Crystal, Case, Functional, Remark, Result
MnCl2(10-14) facet, "reaction Mn* + THF(g) → Mn(THF)* at a top Mn atom (originally bonded to 5 Cl), A = 1.58 nm² per surface cell", rev-vdW-DF2//r2SCAN+rVV10, not checked against measurements, reaction energy of the ligand uptake step -0.92 eV
"HfO2 (amorphous, 6.7 surface F per nm²)", "surface Hf atom (bonded to 6 O, and to F of the adsorbate; 3.7 Å below the adsorbate-free surface's top heavy atom) beside intact adsorbed WF6, coverage 0.84 × 10¹⁴ cm⁻²", HSE06 ΔSCF on r2SCAN+rVV10 geometries, "its lab check passed, but had no case like this; one small patch, and a learned potential made the glass; the surface is metastable, as it has a lower form; its calibration, in a metal, may not carry over; a bond of the surface opens; less sure for a transition metal in a compound", BE(Hf 4f7/2) relative to E_vac of the surface prior to adsorption (single-line experimental calibration) 22.25 eV
amorphous Ga-Zn-O with Ga:Zn = 1:1, "O atom (bonded to 1 Ga and 2 Zn; 3.42 Å from the defect) at an O vacancy (charge +2; the missing O was bonded to 1 Ga and 2 Zn; nearest metals Ga at 2.3 Å, Zn at 2.4 Å, Zn at 2.9 Å, Ga at 2.9 Å and Ga at 3.1 Å)", r²SCAN, such values missed their lab check; a learned potential made the glass, ¹⁷O QCC (C_Q) 5.07 MHz; electric field gradient asymmetry parameter 0.34
In interstitial near the amorphous HfO2/amorphous InGaZn4O7 interface, "0.4 Å into the amorphous HfO2 from interface 1, bonded to 4 O at charge +3, bonded to 3 O at charge +1, Fermi level at the VBM of amorphous InGaZn4O7, against tetragonal In", r²SCAN, one site in one model; includes a wider rearrangement of the stack; not converged with the cell's size; its depth differs with its charge; not checked against measurements, defect formation energy in charge state +3 -4.51 eV